PET-MAD-S 1.6 (machine-learned potential) predicts that As1 B2 Sb1 [P3m1, no. 156] has an energy relative to the Cm order with 44% unlike pairs of 7.509 meV/atom.